[r²SCAN+U] K2 Mn1 O8 Ra1 V2 (No. 164): effective mass of electrons = 3.60 m_e
[r2SCAN] K6 Mg2 O5 (No. 12): effective mass of electrons = 0.46 m_e
[r2SCAN] F1 H5 Sr3 (No. 63): effective mass of electrons = 0.56 m_e
[r2SCAN] samarium metaphosphate (No. 20): effective mass of electrons = 0.55 m_e
[r²SCAN+rVV10] Cs1 Rb1 Se4 Y2 (No. 187): effective mass of electrons = 0.53 m_e
[r²SCAN+rVV10] F2 H1 N1 O4 S2 (No. 4): effective mass of electrons = 0.71 m_e
[r²SCAN+rVV10] At1 Br5 K2 (No. 2): effective mass of electrons = 0.89 m_e
[r2SCAN] Ba1 Na2 O4 Ti1 (No. 121): effective mass of electrons = 0.71 m_e
[r²SCAN+rVV10] Ca1 Se2 Sr1 (No. 129): effective mass of electrons = 0.40 m_e
[r²SCAN+rVV10] K1 O3 Rb5 (No. 10): effective mass of electrons = 0.38 m_e
[r²SCAN+rVV10] Cl6 Na1 Sr1 Tb1 (No. 163): effective mass of electrons = 2.00 m_e
[r2SCAN] calcium sulfite (No. 14): effective mass of electrons = 2.50 m_e
[r²SCAN+rVV10] In2Te5(I) (Cc): effective mass of electrons = 0.32 m_e
[r²SCAN+rVV10] Fr4 O4 Rh1 (No. 12): effective mass of electrons = 4.60 m_e
[r2SCAN] Ag1 As1 Be1 O4 (No. 82): effective mass of electrons = 0.41 m_e
[r2SCAN] O24 P6 Sn3 W1 (No. 146): effective mass of electrons = 19.00 m_e